DFT results

SOGGA predicts that an Au$_{Cd}$ center in Y$_{2}$CdGe$_{2}$ (space group P4/mbm) (1 in 6) has a density of electronic states g(E) within roughly 0.4 eV on either side of the Fermi level of 0.344 states/eV per atom.

GGA-PBEsol predicts that an Al$_{Ge}$ center (next to 4 Co) in Sr$_{2}$RuCo$_{3}$Ge$_{4}$ (space group C222) (1 in 12) (remark: doubtful: it relaxed to a cell whose proportions differ from the given one's by over 8%) has a density of electronic states g(E) within roughly 0.4 eV on either side of the Fermi level of 0.610 states/eV per atom.

HISS predicts that Y$_{4}$CSeS$_{2}$ (space group P2/m) has a density of electronic states g(E) within roughly 0.4 eV on either side of the Fermi level of 0.230 states/eV per atom.

r2SCAN+rVV10 predicts that Ti$_{3}$Sn (space group Pm-3m) has a density of electronic states g(E) within roughly 0.4 eV on either side of the Fermi level of 1.331 states/eV per atom.

mBEEF predicts that a H$_{i}^{×}$ center in Pd$_{2}$InF$_{8}$ (space group C2/m) (33-atom cell) (remark: doubtful: the average over energy may be far from the value at the Fermi level itself, and can even change the other way) has a density of electronic states g(E) within roughly 0.4 eV on either side of the Fermi level of 0.204 states/eV per atom.

r2SCAN+rVV10 predicts that a Ru$_{Fe}$ center in Fe$_{3}$Al$_{2}$Ge (space group P6$_{3}$/mmc) (1 in 18) has a density of electronic states g(E) within roughly 0.4 eV on either side of the Fermi level of 0.471 states/eV per atom, a DOS spin polarization near E$_{F}$ of -21.31 %, a net spin magnetisation per cell of 32.72 μ_B and a highest spin moment of any atom of 2.175 μ_B.

r2SCAN meta-GGA predicts that As substituting for P in Pd5CdP (space group P4/mmm) (1 in 4) has a density of electronic states g(E) within roughly 0.4 eV on either side of the Fermi level of 0.371 states/eV per atom.

HSE06 hybrid DFT gives a Mn$_{Ti}$ center in TiTa$_{2}$W$_{5}$ (space group I4/mmm) (1 in 4) a density of electronic states g(E) within roughly 0.4 eV on either side of the Fermi level of 0.579 states/eV per atom.

r2SCAN+D3(BJ)-ATM gives TiNbSe (space group P4/nmm) a density of electronic states g(E) within roughly 0.4 eV on either side of the Fermi level of 0.586 states/eV per atom.

DFT-LDA predicts that In$_{4}$GaTe$_{3}$Se$_{2}$ (space group C2/m) has a density of electronic states g(E) within roughly 0.4 eV on either side of the Fermi level of 0.446 states/eV per atom.

r2SCAN meta-GGA gives a Pb$_{Ga}$ center (4-fold site) in Sr$_{2}$Ni$_{4}$Ga$_{3}$Sn (space group C222) (1 in 9) a density of electronic states g(E) within roughly 0.4 eV on either side of the Fermi level of 0.562 states/eV per atom.

r2SCAN+rVV10 gives a Si$_{Al}$ center (site 3 of 5) in Sr$_{2}$MgAl$_{7}$ (space group P-4m2) (1 in 28) a density of electronic states g(E) within roughly 0.4 eV on either side of the Fermi level of 0.242 states/eV per atom.

r2SCAN+SOC predicts that ZrPt$_{6}$Zn$_{5}$ (space group C2/m) has a density of electronic states g(E) within roughly 0.4 eV on either side of the Fermi level of 0.242 states/eV per atom.

DFT-LDA predicts that a Sc$_{V}$ center (12-fold site) in V$_{3}$B$_{2}$ (space group P4/mbm) (1 in 18) has a density of electronic states g(E) within roughly 0.4 eV on either side of the Fermi level of 0.482 states/eV per atom.

rev-vdW-DF2 predicts that Pd substituting for Cu in Cu3AsS4 (space group P-43m) (16.7% Pd) has a density of electronic states g(E) within roughly 0.4 eV on either side of the Fermi level of 0.521 states/eV per atom.

GGA-PBEsol predicts that a Zn$_{Ge}$ center in Cu$_{2}$GeTe$_{3}$ (space group Cm) (1 in 5) has a density of electronic states g(E) within roughly 0.4 eV on either side of the Fermi level of 0.292 states/eV per atom.

BLYP predicts that Cu7Zn (space group Fm-3m) has a density of electronic states g(E) within roughly 0.4 eV on either side of the Fermi level of 0.281 states/eV per atom.

HSE06 hybrid DFT predicts that a v$_{Ge}^{×}$ center (site 3 of 7) in Ge$_{7}$Si$_{3}$C$_{4}$ (space group Cm) (42-atom cell) has a density of electronic states g(E) within roughly 0.4 eV on either side of the Fermi level of 0.155 states/eV per atom.

SG4 predicts that a Sb$_{V}$ center (12-fold site) in V$_{5}$S$_{4}$ (space group I4/m) (1 in 15) has a density of electronic states g(E) within roughly 0.4 eV on either side of the Fermi level of 0.781 states/eV per atom.

HSE06 hybrid DFT gives a Pd$_{Au}$ center (site 3 of 3) in Sr$_{2}$Au$_{4}$Ga$_{3}$Al (space group C222) (1 in 12) a density of electronic states g(E) within roughly 0.4 eV on either side of the Fermi level of 0.391 states/eV per atom.

rev-vdW-DF2 predicts that an As$_{Ga}$ center in Ta$_{2}$GaC MAX phase (1 in 8) has a density of electronic states g(E) within roughly 0.4 eV on either side of the Fermi level of 0.396 states/eV per atom.

r2SCAN meta-GGA predicts that a Ti$_{Ta}$ center (site 1 of 4) in Ta$_{2}$CN (space group P-6m2) (4.17% Ti) has a density of electronic states g(E) within roughly 0.4 eV on either side of the Fermi level of 0.520 states/eV per atom.

DFT-LDA predicts that a Pt$_{Ni}^{×}$ center in CoPtNi$_{2}$Al$_{4}$ (space group I4/mmm) (32-atom cell) has a density of electronic states g(E) within roughly 0.4 eV on either side of the Fermi level of 0.550 states/eV per atom, a DOS spin polarization near E$_{F}$ of -1.25 %, a net spin magnetisation per cell of 0.373 μ_B and a highest spin moment of any atom of 0.097 μ_B.

r2SCAN meta-GGA gives a W$_{Nb}^{×}$ center (site 3 of 6) in Nb$_{14}$WRh (space group Cmmm) (32-atom cell) a density of electronic states g(E) within roughly 0.4 eV on either side of the Fermi level of 0.998 states/eV per atom.